Q: What does r2SCAN+rVV10 give for a 5-atom Mg cluster on bare TiC(100) (lowest form found, unreacted with the surface) (remark: this method missed its lab check; a larger cell may hold a lower, longer shape)?
A: The binding energy per atom against isolated adatoms (positive if bound) is 0.51 eV, the energy to detach one atom as an isolated adatom is 0.63 eV, the energy per atom relative to the bulk metal is 0.14 eV, the binding energy per atom against free atoms (positive if bound) is 1.67 eV and the energy to split into adsorbed clusters of 3 and 2 atoms is 0.85 eV.

Task: estimate the rev-vdW-DF2 result for the reaction CoCp2(g) + 1/3 (CH3)2NNH2(g) → Co(s) + 2 CpH(g) + 2/3 HCN(g) (remark: this method missed its lab check, putting depositions too far uphill).
Answer: electronic reaction energy 0.64 eV, reaction free energy with each gas at 1 bar (200 °C) -0.48 eV, reaction free energy with each gas at 1 bar (300 °C) -0.69 eV and reaction free energy with each gas at 1 bar (400 °C) -0.90 eV

Task: estimate the HSE06 hybrid DFT result for monoclinic (P21/c) Hf0.5Zr0.5O2 with Gd on 6.25% of the cation sites, Ge on 3.12% of the cation sites and compensating vacancies on 1.56% of the O sites (stress-free, one quasi-random Zr15Hf14Gd2GeO63 cell) (remark: not checked against measurements; 4f levels left out).
Answer: computed band gap (counting any defect levels) 5.40 eV

Q: What does GGA-PBEsol give for O diffusion along the Σ11 (113)[1-10] symmetric tilt grain boundary in fcc Ir (remark: the same calculation in r2SCAN missed its lab check)?
A: The activation energy including any defect formation (along [1-10]) is 1.60 eV, the activation energy including any defect formation (along [33-2]) is 2.37 eV, the activation energy in the easiest direction minus the bulk's is -1.05 eV and the activation energy in the easiest direction minus the bulk's, plus the segregation energy is -1.77 eV.

Q: What does r2SCAN meta-GGA give for a metal with a share of the trapped electrons at an O vacancy holding one H (charge -1; with two electrons trapped on metals) in amorphous indium gallium zinc oxide with an atomic ratio of In:Ga:Zn = 1:3:2 (remark: such values missed their lab check; a learned potential made the glass; some sites may ionize in a larger cell; some sites include a lasting rearrangement of the glass; most sites are probably less stable than at charge +1)?
A: The size of the quadrupole coupling C_Q of ⁶⁷Zn (mean over 11 sites where that is Zn) is 23.7 MHz, the size of the quadrupole coupling C_Q of ⁶⁷Zn (lowest of 11 sites where that is Zn) is 11.6 MHz, the size of the quadrupole coupling C_Q of ⁶⁷Zn (highest of 11 sites where that is Zn) is 44.9 MHz, the scatter (1σ) of the size of the quadrupole coupling C_Q of ⁶⁷Zn (over 11 sites where that is Zn) is 13.4 MHz, the size of the quadrupole coupling C_Q of ⁶⁷Zn (mean over the 3 sites where it's bonded to 2 O) is 43.7 MHz and the size of the quadrupole coupling C_Q of ⁶⁷Zn (mean over the 8 sites where it's bonded to 3 O) is 16.2 MHz.

Task: estimate the HSE06 on r2SCAN geometries result for a Zn atom (bonded to 4 O; 3.38 Å from the defect) at an O vacancy (charge +2; the missing O was bonded to 4 Zn; nearest metals Zn at 1.9 Å, Zn at 1.9 Å, Zn at 2.1 Å, Zn at 2.3 Å and Zn at 3.4 Å) in a-InZnO (In:Zn = 1:5) (remark: such values missed their lab check; a learned potential made the glass; includes a lasting rearrangement of the glass).
Answer: quadrupole coupling C_Q of ⁶⁷Zn 19.2 MHz

Q: What does r2SCAN on r2SCAN+rVV10 geometries give for 2H-MoS2 (P63/mmc) with Sb on 2.08% of the S sites (7.7×10²⁰ cm⁻³) (bulk layered crystal, periodic array of neutral dopants, at the undoped r2SCAN+rVV10 lattice, no spin-orbit coupling) (remark: not checked against measurements)?
A: The shift on doping of the lowest level into which the conduction band edge splits is -0.008 eV, the spectral weight of the lowest level into which the conduction band edge splits is 87 %, the shift on doping of the second-lowest level into which the conduction band edge splits is 0.116 eV and the spectral weight of the second-lowest level into which the conduction band edge splits is 9 %.

Task: estimate the r2SCAN meta-GGA result for Pca2₁ ZrO2 with Ca on 6.25% and Mo on 6.25% of the cation sites (zero stress, single Zr28Ca2Mo2O64 SQS, single domain, axis 1 ∥ long axis, axis 3 ∥ P (fluorite reference)) (remark: not checked against measurements).
Answer: elastic constant C44 76 GPa, elastic constant C55 64 GPa and elastic constant C66 102 GPa

Q: What does HISS give for a silicon self-interstitial (Si(i)) in diamond cubic silicon (spin magnetic moments of 0 and 1 μB in charge states 0 and -1, respectively)?
A: The mass-weighted displacement ΔQ between the charge states (0/-1) is 1.00 amu^½ Å and the largest displacement of an atom between the charge states (0/-1) is 0.07 Å.

Task: estimate the r2SCAN+rVV10 result for the reaction Mg-O-H* + LaCp3 → Mg-O-La(C5H5)2* + CpH (next cycle's ligand exchange; following O-H* + MgCp2 → O-Mg(C5H5)* + CpH and then O-Mg(C5H5)* + H2O → O-Mg(OH)* + CpH; the grafted Mg is bonded to two O and one OH of the surface) on α-cristobalite SiO2(101) at a hydroxyl coverage of 4.9 nm⁻² (one OH per silanol Si) (computational cell spanning 1.63 nm^2) (remark: not checked against measurements; the reference surface relaxed to a lower form; the starting fragment isn't quite the equation's).
Answer: adsorption energy before reaction (negative if bound) -1.46 eV, reaction energy (from the separated reactants to the separated products) -1.08 eV, reaction energy (from the separated reactants to the adsorbed products, before desorption) -1.47 eV and desorption energy of the gaseous product 0.39 eV

Task: estimate the r2SCAN meta-GGA result for heavily C-doped InN (P6₃mc) at a doping level of 8.9×10²⁰ cm⁻³ (2.78% of In replaced) (periodic array of neutral dopants, at the undoped r2SCAN lattice, site symmetry m) (remark: the same calculation in HSE06 missed its lab check).
Answer: change from spin-orbit coupling in the optical effective mass (undoped host with as many electrons in rigid bands) 0.0 %

Q: What does r2SCAN+rVV10//rev-vdW-DF2 give for Ni(iPr-amd)2 adsorbed on Ni/Si-terminated NiSi(111) precovered with 3.9 I per nm² (1.54 nm² cell, iPr-amd: N,N'-diisopropylacetamidinate) (remark: the same calculation in rev-vdW-DF2 missed its lab check on clean surfaces; the clean surface was searched harder than the layer; it binds differently on the clean surface)?
A: The change in adsorption energy from the clean surface (positive if weaker) is 2.31 eV.